First-principles data

wurtzite Al0.83Sc0.17N alloyed with Y at 2.08% of the cation sites (unstressed single-domain crystal, disorder represented by a single Al39Sc8YN48 quasirandom cell) was studied in DFT-r2SCAN (remark: the same calculation in r2SCAN+rVV10 missed its lab check), where its piezoelectric constant d33 equals 10.2 pm/V, its piezoelectric constant d31 equals -4.0 pm/V, its piezoelectric constant d15 equals -2.9 pm/V and its piezoelectric constant d33,f of a clamped film (along c) equals 6.71 pm/V. H at the (10-12)[1-210] symmetric tilt grain boundary in hcp Ru (1.46 solutes per nm² of boundary) was studied in RPBE (remark: the same calculation in r2SCAN missed its lab check), where its segregation energy from its most stable site in bulk Ru (negative if bound) (most stable site) equals -0.08 eV. Within DFT-r2SCAN, vanadium on the silicon sublattice at the Si core of a basal 30° Shockley partial in SiC (P63mc) (4H polytype, Burgers vector 1/3⟨1-100⟩, line along ⟨11-20⟩, glide plane (0001), core structure: glide set, with its core atoms paired along the line, one defect per 12.3 Å of line) (remark: this method missed its lab check in Si) is found to have a binding energy to the dislocation (positive if they attract, Fermi level 0.44 eV above the valence band) of 0.48 eV and a binding energy to the dislocation (positive if they attract, Fermi level 2.44 eV above the valence band) of 0.71 eV. the aqueous conversion of [Ni(C2H6O2)(H2O)4]²⁺ (octahedral, triplet, ligand bound by 2 alcohol OH, protonated at coordinated alcohol O ×2) to [Ni(C2H6O2)(H2O)5]²⁺ (octahedral, triplet, ligand bound by 1 alcohol OH, protonated at alcohol O and coordinated alcohol O) (balanced by liquid water; ligand, in any protonation state: ethylene glycol) was studied in ωB97M-V/SMD//B3LYP-D4 with no outer waters (remark: not checked against measurements), where its standard Gibbs energy change at 25 °C equals 10.3 kJ/mol. Within transition-state theory on optB88-vdW//r2SCAN+rVV10, the reaction butanal → C4H7O* + H* (by C-H scission) on O-terminated TiN(111) with 1 ML O on the sites of the next N layer and H on 1/3 of the O atoms (10 Pa gas pressure, 0.93 nm² cell) (remark: r2SCAN+rVV10 missed its lab check on sticking probabilities; a by-product's leaving isn't counted; a lower path may exist; the product can fall back, so it assumes a further step that takes 1 s; with estimated vibrations) is found to have a log10 of the net rate per site in s⁻¹, ignoring competing reactions (150 °C) of -39.4, a log10 of the net rate per site in s⁻¹, ignoring competing reactions (250 °C) of -34.8, a log10 of the net rate per site in s⁻¹, ignoring competing reactions (350 °C) of -31.6 and a log10 of the net rate per site in s⁻¹, ignoring competing reactions (450 °C) of -29.3. Within RPBE on r2SCAN+rVV10 geometries, a shorted capacitor of wurtzite AlN (0001) between N-ended NbN(111) electrodes (8 cation planes thick, rock-salt NbN strained to fit the film, abrupt single-domain model) (remark: not checked against measurements; an electrode reconstructed) is found to have an out-of-plane electric field in the film (negative if it opposes the polarization) of -5.0 MV/cm. An In atom (bonded to 6 O; 2.85 Å from the defect) at interstitial H (charge +1; as a hydroxyl; nearest metals Zn at 2.7 Å, In at 2.7 Å, In at 2.9 Å, Zn at 3.0 Å and In at 3.2 Å) in In-Zn-O in the amorphous phase (In:Zn at. ratio 2:1) was studied in LAK on r2SCAN geometries (remark: such values missed their lab check, which had only other elements; a learned potential made the glass), where its quadrupole coupling C_Q of ¹¹⁵In equals 191 MHz. Within DFT-HSE06, Mg replacing In in c-In2O3 (charge +1, spin 1, on the In site with 6 O at a mean 2.19 Å, about C1 symmetry, nucleus: In with 5 O at 2.08 to 2.20 Å, 2.53 Å from the atom with the most spin) (remark: a lower, rearranged state exists) is found to have a quadrupole coupling eQVzz/h of ¹¹⁵In of -137 MHz, a field-gradient asymmetry η of 0.65, a net spin on the atom (in its Voronoi cell) of -0.006 electrons, a net s spin on the atom (in its PAW sphere) of -0.010 electrons, a net p spin on the atom (in its PAW sphere) of -0.009 electrons and a net d spin on the atom (in its PAW sphere) of 0.009 electrons. wurtzite-structure GaN containing 6.25 at.% magnesium and 2.08 at.% molybdenum relative to total cations (relaxed lattice parameters and positions (zero stress), one Ga44Mg3MoN48 SQS, no configurational averaging) was studied in r2SCAN+rVV10, where its mean Born effective charge of N (perpendicular to c) equals -2.63 e and its mean Born effective charge of N (along c) equals -2.78 e. Within DFT-HSE06, Cl at a substitutional site in cubic diamond (C) (charge +1, spin 1, about C2v symmetry, nucleus: C with 4 C at 1.48 to 1.56 Å, 1.48 Å from the atom with the most spin, mean of 4 alike) is found to have a principal ¹³C hyperfine value (smallest in size) of -8.37 MHz, a principal ¹³C hyperfine value (middle in size) of -9.38 MHz, a principal ¹³C hyperfine value (largest in size) of -10.3 MHz and a core-polarization part of the isotropic ¹³C hyperfine coupling of 1.69 MHz. Within a collision-limit estimate on ωB97M-V//PBE0-D3(BJ), the gas-phase reaction Nb(OH)5 → Nb(OH)4 + OH (remark: not checked against measurements) is found to have a log10 of an upper bound on the high-pressure rate constant in s⁻¹ (200 °C) of -26.0, a log10 of an upper bound on the high-pressure rate constant in s⁻¹ (300 °C) of -18.3 and a log10 of an upper bound on the high-pressure rate constant in s⁻¹ (400 °C) of -12.9. An O atom (bonded to 1 In and 3 Zn; 3.75 Å from the defect) at interstitial H (charge -1; as a hydroxyl; nearest metals Zn at 2.4 Å, In at 2.5 Å, Zn at 2.6 Å, In at 2.6 Å and Zn at 2.8 Å) in In-Zn-O in the amorphous phase (In:Zn at. ratio 1:3) was studied in DFT-r2SCAN (remark: such values missed their lab check; a learned potential made the glass; metals trap two of the electrons, and in HSE06 such forms are almost never as stable as charge +1; includes a lasting rearrangement of the glass), where its quadrupole coupling C_Q of ¹⁷O equals 3.63 MHz and its field-gradient asymmetry η equals 0.62. Interstitial Ir in wurtzite GaN (P63mc) (net spin 1 μB at charge 0 and 0 μB at charge -1) was studied in DFT-HSE06, where its transition level above valence band (0/-1) equals 2.59 eV and its transition level below conduction band (0/-1) equals 0.62 eV. Within DD-PBE0, the self-trapped-hole peroxide state (q = +2) in low-density amorphous InGaZnO4 (ρ = 4.75 g/cm³) (E_F at the conduction band minimum, pristine-film reference, on atoms within a few Å of an O site with states at the VBM (original first shell: 1 Zn at 1.87 Å, 2 In at 2.08 and 2.10 Å)) (remark: a learned potential made the glass; not checked against measurements, and a related check on crystals missed; one site in one model) is found to have a formation energy (charge +2) of 4.99 eV. Within DFT-r2SCAN, a Zn atom (bonded to 3 O; to 4 O without the defect; 2.58 Å from the defect) at an O vacancy (charge 0; the missing O was bonded to 1 In and 3 Zn; nearest metals Zn at 1.6 Å, Zn at 1.7 Å, In at 2.2 Å, Zn at 2.6 Å and Zn at 3.1 Å) in In-Zn-O in the amorphous phase (In:Zn at. ratio 1:5) (remark: such values missed their lab check; a learned potential made the glass) is found to have a quadrupole coupling C_Q of ⁶⁷Zn of 40.6 MHz and a field-gradient asymmetry η of 0.50. Within rev-vdW-DF2//r2SCAN+rVV10, Mo(CO)6 adsorbed on 2×1-reconstructed Si(100) with both atoms of each dimer terminated by one H apiece (supercell area of 1.18 nm²) (remark: not checked against measurements) is found to have a molecular adsorption energy (negative if bound) of -0.36 eV. amorphous Al3Zr (melt-quenched) was studied in DFT-PBEsol (remark: a learned potential made the glass), where its density of states at the Fermi level equals 0.47 states/(eV atom) and its energy above the I4/mmm crystal equals 0.249 eV/atom. Within PBEsol + Landauer transport, the asymmetric Σ17 61.9° (1 -5 5)/(-7 -1 1) GB in fluorite-type CoSi2 with interstitial O (MLIP stability rank 11/77 (rank 1 most stable), solute coverage 0.99 atoms/nm²) (remark: the same calculation in r2SCAN missed its lab check on pure metals' clean boundaries; may depend on the cell's size; may not be converged) is found to have a specific resistance added to the clean boundary's of -0.020 fΩ m², a specific resistance of 2.84 fΩ m², a mean electron reflection probability (incident from the (1 -5 5) grain) of 69.6 %, a mean electron reflection probability (incident from the (-7 -1 1) grain) of 69.4 % and a Landauer conductance per area of 0.2449 ×10¹⁵ S/m². Within transition-state theory on r2SCAN+rVV10, the reaction CF3COOH → O2CCF3* + H* on a-Al2O3 (7.2 OH/nm²) (10 Pa gas pressure, 1.11 nm² cell) (remark: this method missed its lab check on sticking probabilities; one patch of a glass that a learned potential made; other bonds change too; the slab has a lower form; with estimated vibrations) is found to have a log10 of the prefactor of the reaction from the adsorbed state in s⁻¹ (250 °C) of 13.0 and a log10 of the rate constant of the reaction from the adsorbed state in s⁻¹ (250 °C) of 11.5. Within ωB97M(2) with measured sublimation enthalpies, the conversion of IrH(CO)4(g) + 4 H2O(g) into elemental Ir(s) + 4 CO2(g) + 9/2 H2(g) (remark: the same calculation in ωB97M-V missed its lab check) is found to have a reaction enthalpy at 298 K of 0.51 eV. Within HISS, W on Si's site in zinc-blende SiGe (F-43m) (an ordered alloy, net spin 2 μB at charge 0 and 1 μB at charge -1) (remark: the same atoms are lower as another defect; the spin is unsure; such values missed their lab check) is found to have an emission width at 0 K (hole capture at charge -1) of 0.09 eV. interstitial H in the subsurface of Al-terminated RuAl(100) (least strongly bound atom of the H adlayer (9.8 nm⁻², 7 per cell), lowest-energy site at a depth of up to 2.15 Å, other adatoms remaining on the surface) was studied in rev-vdW-DF2, where its vibrational frequency of H in the fixed host (lowest of three modes) equals 1010 cm⁻¹, its vibrational frequency of H in the fixed host (middle of three modes) equals 1160 cm⁻¹ and its vibrational frequency of H in the fixed host (highest of three modes) equals 1667 cm⁻¹. Within r2SCAN-D4//ωB97X-D3(BJ), gaseous Ti(SiH3)Cl3 (name: trichloro(silyl)titanium) (remark: not checked against measurements) is found to have a vertical ionization energy of 9.38 eV, an adiabatic ionization energy (the cation is rearranged) of 7.98 eV, a vertical electron affinity of 1.83 eV, an adiabatic electron affinity of 2.43 eV and an anion vertical detachment energy of 2.72 eV. MoBr4(g) + 8 SiH2I2(g) → MoSi2(s) + 4 SiI4(g) + 2 SiBr2(g) + 8 H2(g) was studied in RPBE//rev-vdW-DF2 (remark: this method missed its lab check, putting depositions too far uphill), where its electronic reaction energy equals -0.10 eV, its reaction free energy with each gas at 1 bar (200 °C) equals -2.38 eV, its reaction free energy with each gas at 1 bar (300 °C) equals -2.79 eV and its reaction free energy with each gas at 1 bar (400 °C) equals -3.21 eV.